{"compound": "H-passivated 4H-SiC(0001) surface with bilayer steps", "system": "reaction CH3(g) + H* → CH4(g) (abstraction by a radical) at a surface C atom at a step's edge, surface cell area 2.62 nm²", "method": "HSE06-D3(BJ)//r²SCAN+rVV10", "remark": "not checked against measurements", "adsorption energy before reaction (negative if bound) [eV]": -0.19, "reaction energy (from the separated reactants to the separated products) [eV]": -0.26, "reaction energy (from the separated reactants to the adsorbed products, before desorption) [eV]": -0.44, "desorption energy of the gaseous product [eV]": 0.18}
{"compound": "hydroxylated m-ZrO2(-111) surface at a bridging OH coverage of 4.5 nm⁻²", "system": "band of the skeletal bend at Zr bonded to Cl and six O (mixed with the Hf-O stretch of O bonded to Hf and two Zr; bend of OH bonded to Hf and Zr; one mode per cell) at the reacting site after the step O-H* + HfCl4 → O-HfCl3* + HCl, 1.3 nm² supercell", "method": "rev-vdW-DF2", "remark": "such values missed their lab check in r2SCAN+rVV10; the product may have lower forms", "harmonic wavenumber [cm-1]": 632}
{"compound": "aluminium nitride", "system": "O_N–Si_Al center, lowest-energy configuration for each charge state", "method": "DFT-HSE06", "remark": "not checked against measurements", "relaxation volume (charge 0) [Å³]": 2.3, "slope of the formation energy with tensile biaxial strain in the (001) plane (charge 0) [meV/%]": -49, "slope of the formation energy with tensile strain under uniaxial stress along [100] (charge 0, minimum over orientations) [meV/%]": -47, "slope of the formation energy with tensile strain under uniaxial stress along [100] (charge 0, maximum over orientations) [meV/%]": 43}
{"compound": "orthorhombic nickel monosilicide", "space_group": "Pnma", "system": "V_Ni", "method": "RPBE", "remark": "not checked against measurements", "lowest principal value of the elastic dipole (positive if it expands the crystal) [eV]": -5.9, "middle principal value of the elastic dipole (positive if it expands the crystal) [eV]": -4.8, "highest principal value of the elastic dipole (positive if it expands the crystal) [eV]": -3.8}
{"compound": "low-density a-InGaZnO4 model with ρ = 5.24 g·cm⁻³", "system": "O atom (neighbours Ga at 1.87 Å (which has 4 O), Ga at 1.89 Å (4 O), Zn at 1.96 Å (4 O)), sample 2, generated by quenching, no defect introduced, smeared by 1 eV, energy axis anchored to the peak position measured for ZnO", "method": "r²SCAN with half a core hole", "remark": "such values missed their lab check; a learned potential made the glass", "onset of the O K-edge absorption (where the cross-section reaches 0.25 Mb) [eV]": 532.60, "centroid of the O K-edge absorption (over 528 to 548 eV) [eV]": 539.40, "peak energy of the O K-edge absorption (1st of 3 peaks) [eV]": 534.7, "peak energy of the O K-edge absorption (2nd of 3 peaks) [eV]": 539.4, "peak energy of the O K-edge absorption (3rd of 3 peaks) [eV]": 542.1}
{"compound": "the gas-phase reaction Zn(OiPr)2 + H2O → Zn(OH)(OiPr) + iPrOH", "method": "CCSD(T)//PBE0-D3(BJ)", "remark": "not checked against measurements", "reaction enthalpy at 298 K [kJ/mol]": 7.7}
{"compound": "polar orthorhombic HfO2 (space group Pca2₁)", "system": "(001) growth plane, +1% biaxial strain", "method": "r²SCAN+rVV10", "remark": "not checked against measurements", "lattice constant a [Å]": 5.283, "lattice constant b [Å]": 5.069, "lattice constant c [Å]": 5.014}
{"compound": "a Si dangling bond (backed by three O) near the interface of SiO2 on Si0.5Ge0.5(001) strained to Si", "system": "3.6 Å into the amorphous SiO2 from interface 2, total charge 0, reaction: Si• + H2O → Si-OH + H", "method": "DFT-r2SCAN", "remark": "one path at one site in one model; an end point may not be fully relaxed; the path dips below its start; only H's modes are counted; not checked against measurements", "zero-point correction to the forward barrier (with hydrogen) [eV]": -0.271, "zero-point correction to the forward barrier (with deuterium) [eV]": -0.192, "zero-point correction to the reverse barrier (with hydrogen) [eV]": 0.003, "zero-point correction to the reverse barrier (with deuterium) [eV]": 0.002, "zero-point correction to the reaction energy (with hydrogen) [eV]": -0.274, "zero-point correction to the reaction energy (with deuterium) [eV]": -0.194}
{"compound": "Zn-substituted perovskite SrTiO3 (1 Zn on Sr sites per 4 formula units)", "system": "stress-free, space group Pm, pseudocubic axes a ≤ b ≤ c, single domain at 0 K and fixed strain", "method": "DFT-PBEsol", "remark": "the same calculation in r2SCAN+rVV10 missed its lab check; the cell is polar, so this may be a frozen ferroelectric's response; omits the quantum motion that keeps real SrTiO3 non-polar", "permittivity between fields of ±1 MV/cm (along b)": 90.0, "polarization induced by 1 MV/cm (along b) [μC/cm²]": 7.88, "energy density stored at 1 MV/cm (along b) [J/cm³]": 3.67}
{"compound": "reaction Al(CH3CH(CH2)CH3)2(acac)* → Al(CH3CH(CH2)CH3)2* + acac* on Al-terminated RuAl(100)", "system": "acac: acetylacetonate", "method": "harmonic transition-state theory on r²SCAN+rVV10//rev-vdW-DF2", "remark": "the same calculation in rev-vdW-DF2 missed its lab check on barriers; a lower path, on which other bonds change too, may exist; a much lower path may exist; no saddle, and the path may rise further", "log10 of the forward rate constant in s⁻¹ (200 °C)": -16.4, "log10 of the forward rate constant in s⁻¹ (300 °C)": -11.0, "log10 of the forward rate constant in s⁻¹ (400 °C)": -7.1, "log10 of the backward rate constant in s⁻¹ (300 °C, per site at unit coverages)": 3.4, "log10 of the reaction probability per collision from the gas (300 °C)": -6.5}
{"compound": "Al-doped antipolar orthorhombic Pbca Hf0.5Zr0.5O2 with 12.5% Al on the cation sites and 3.12% charge-compensating O vacancies on the O sites", "system": "σ = 0, single SQS configuration, Hf14Zr14Al4O62", "method": "r²SCAN+rVV10", "volume per cation site [Å³]": 32.46}
{"compound": "the gas-phase ion-pair formation e⁻ + HfF4(NMe3) → HfF3(NMe3)⁺ + F⁻ + e⁻", "method": "PBE0-D3(BJ)//ωB97X-D3(BJ)", "remark": "not checked against measurements", "thermochemical threshold energy at 0 K [eV]": 8.95}
{"compound": "substitutional N at the O site in a-InGaZnO with In:Ga:Zn = 1:1:2", "system": "O site with initial bond lengths O–Zn = 1.94 and 2.00 Å, O–In = 2.12 Å, O–Ga = 2.14 Å", "method": "DFT-r2SCAN", "remark": "a learned potential made the glass; not checked against measurements, and a related check on crystals missed; a single hole may be bound too weakly; one site in one model", "effective correlation energy U [eV]": 0.44}
{"compound": "the gas-phase reaction SiI2 → SiI + I", "method": "CCSD(T)//PBE0-D3(BJ)", "bond dissociation enthalpy at 298 K [kJ/mol]": 266.1}
{"compound": "antiphase boundary on (0 0 1) with displacement vector 1/2[1 0 0] in fluorite CoSi2", "method": "DFT-r2SCAN", "excess volume per area [Å]": 0.02, "shortest Si-Si distance [Å]": 2.64, "shortest Si-Co distance [Å]": 2.28, "shortest Co-Co distance [Å]": 2.58}
{"compound": "the reaction CH2N* → CH2* + N* on Al-terminated θ-CuAl2(001)", "method": "harmonic transition-state theory on optB88-vdW//rev-vdW-DF2", "remark": "the same calculation in rev-vdW-DF2 missed its lab check on barriers", "log10 of the forward rate constant in s⁻¹ (200 °C)": 3.3, "log10 of the forward rate constant in s⁻¹ (300 °C)": 5.1, "log10 of the forward rate constant in s⁻¹ (400 °C)": 6.3, "log10 of the backward rate constant in s⁻¹ (300 °C, per site at unit coverages)": -4.4}